DFT results

When neutral antisite vanadium on the Sb sublattice (next to 10 Ti) in Ti10VSb5 (C2) (32-atom cell, chemical potentials of the pure elements) is calculated with DFT-HSE06 (remark: doubtful: it includes the strain energy of another functional's geometry), the ΔE_f is 2.47 eV.
We ran r2SCAN+D3(BJ) on a Ce substitutional on Ta (Ce_Ta) (site 2 of 2) in 6R-tantalum disulfide (R3m) (sublattice concentration 1/8) and found that its a is 3.418 Å, its cell length c is 35.89 Å, its average distance from the impurity site to the 6 nearest atoms is 2.657 Å and its change in cell volume per atom is 5.017 %.